Calculated properties

YFeIrSi2 (space group I-4m2) (+2% biaxial strain in the (001) plane, other dimensions held) was studied in optB86b-vdW, where its density of states within about 0.2 eV of the Fermi level equals 0.430 states/eV per atom.

RuZrVN2 (space group R3m) was studied in LDA, where its density of states within about 0.2 eV of the Fermi level equals 0.712 states/eV per atom, its spin polarisation near the Fermi level equals 14.13 % and its largest spin moment on one atom equals 0.982 μB.

Within SCAN, tetragonal FeTiN (space group P4/nmm) is found to have a density of states within about 0.2 eV of the Fermi level of 0.448 states/eV per atom, a spin polarisation near the Fermi level of -24.26 % and a largest spin moment on one atom of 2.750 μB.

Within HSE06, orthorhombic Ni₂Cu₂RhTa (space group Imm2) is found to have a density of states within about 0.2 eV of the Fermi level of 0.445 states/eV per atom, a shear modulus (Hill average) of 90.14 GPa, a Young's modulus (Hill average) of 238.3 GPa, a Poisson's ratio (Hill average) of 0.322, a longitudinal speed of sound in a polycrystal of 5.366 km/s and a transverse speed of sound in a polycrystal of 2.751 km/s.

Within N12, orthorhombic CdZr₂N (space group Cmcm) (keeping the Zr₂ZnN lattice) is found to have a density of states within about 0.2 eV of the Fermi level of 0.494 states/eV per atom.

Within PBEsol, cubic ZnCuIrRu (space group F4̄3m) (keeping the FeIrCuZn lattice) (remark: doubtful: the average over energy may be far from the value at the Fermi level itself, and can even change the other way) is found to have a density of states within about 0.2 eV of the Fermi level of 0.838 states/eV per atom.

Within PBEsol, Zr3Co2Cu3 (space group P-62m) (-2.25% uniaxial strain along [0001]) is found to have a density of states within about 0.2 eV of the Fermi level of 0.882 states/eV per atom, an energy relative to the unstrained cell of 1.393 meV/atom and a uniaxial stress, positive in tension of -1.715 GPa.

Within PBEsol, trigonal InAu₂Pd (space group P3m1) (uniaxial [112̄0] strain of -1.5%) is found to have a density of states within about 0.2 eV of the Fermi level of 0.352 states/eV per atom, a mean Fermi velocity of 7.553 10⁵ m/s, an energy relative to the unstrained cell of -0.072 meV/atom and a uniaxial stress, positive in tension of -0.033 GPa.

Within PBEsol, tetragonal Ir₈Ge (space group I4/mmm) (keeping the Ni₈Ge lattice) is found to have a density of states within about 0.2 eV of the Fermi level of 0.785 states/eV per atom.

tetragonal AgZrSc₄ (space group P4/mmm) (+2.4% isotropic strain within the (001) plane) was studied in optB88-vdW, where its density of states within about 0.2 eV of the Fermi level equals 1.587 states/eV per atom.

W2Co3Cu (space group R-3m) was studied in AM05, where its density of states within about 0.2 eV of the Fermi level equals 1.551 states/eV per atom, its spin polarisation near the Fermi level equals -32.08 % and its largest spin moment on one atom equals 0.784 μB.

Within MS2, orthorhombic Ni₃IrGe₂Si₂ (space group Amm2) is found to have a density of states within about 0.2 eV of the Fermi level of 0.183 states/eV per atom.